At the GGA-PBE level, ZrGeO4 in P2/c (remark: doubtful) shows an average electron effective mass of 1.21 m0.

Experiment gives unstrained BaS (NaCl structure, Fm-3m) a static permittivity of 9.1 (polycrystal, 298 K). According to GGA-PBEsol, BaS in Fm-3m (on the lattice of PbS) (remark: doubtful) has a total (electronic + ionic) dielectric constant of 12.6.

According to vdW-DF2, a sheet of GeBi2Te4 has an ionization potential of 5.62 eV.

At the GGA-PBEsol level, Sr2ZrPbO6 in P4/mmm (remark: doubtful: it includes the strain energy of another functional's geometry) shows an E_form of -2.53 eV atom⁻¹.

According to HSE06@PBE, Al2AsSb in P3m1, trigonal has a calculated minimum direct energy gap of 1.068 eV.

According to PBE0, ScAl3O6 in R3, rhombohedral has a calculated minimum direct energy gap of 7.837 eV.

At the GGA-PBE level, CsCl-type MgY shows a calculated electronic band gap of 0.00 eV.

According to GGA-PBEsol, Ca2ZnP2 in I4/mmm, tetragonal has an E_form of -0.83 eV atom⁻¹.